DFT results

- ordered Cd0.8Hg0.2S0.2Se0.8 (R3m, No. 160): PBEsol lattice parameter a 4.279 Å, lattice parameter c 52.36 Å, ρ 5.989 g/cm³, average nearest-neighbor distance ⟨d_NN⟩ 2.606 Å, shortest bond length from Se to its first coordination sphere 2.629 Å, maximum first-shell Se–neighbour separation r_max 2.649 Å
- HfWCrN3 (P3m1, No. 156): PET-OMat-S (machine-learned potential) (remark: not the ground state) single-crystal elastic constant C44 140.7 GPa, ω_max(Γ) of the simulation cell 573.2 cm⁻¹, Poisson's ratio (Voigt–Reuss–Hill average) 0.331, longitudinal wave speed c_L in a polycrystal 5.521 km/s, speed of sound (shear waves, polycrystal) 2.776 km/s, Debye temperature (elastic) 427.2 K
- ordered In0.75Ga0.25P (P-43m, No. 215), in the In3GaAs4 lattice: PET-OMAD-S (machine-learned potential) B_0 40 GPa
- Co2GdGe2 (I4/mmm, No. 139): r²SCAN net magnetic moment μ 1.45 μB/atom
- NbZrPb2O6 (I4mm, No. 107): SevenNet-l3i5 (machine-learned potential) volume per atom 14.6 Å3/atom
- V5AgO8 (Pmna, No. 53): PBE+U net magnetic moment μ 0.71 μB/atom
- NiCo2Ta (Pmm2, No. 25): PBE volume per atom 12.6 Å3/atom
- AgK5Se3 (P-62m, No. 189), -0.75% (0001) biaxial strain: PBEsol out-of-plane strain ε_⊥ for the (0001) orientation 0.015 %
- CrOCl, atomically thin sheet, strained +1.6% along both in-plane axes: PBEsol electron affinity 5.08 eV
- SnSi11 (Cm, No. 8): PBE volume per atom 21.5 Å3/atom
- Al5Ag2Ni (Pmm2, No. 25), +2.4% biaxial strain in (001), no Poisson relaxation: PBE electronic density of states near the Fermi level (within about 0.2 eV) 0.349 states/eV per atom
- ordered MoS0.25SeTe0.75 (P3m1, No. 156): PET-OMat-S+D3(BJ) (machine-learned potential) single-crystal elastic constant C44 16.80 GPa, Poisson's ratio (Voigt–Reuss–Hill average) 0.253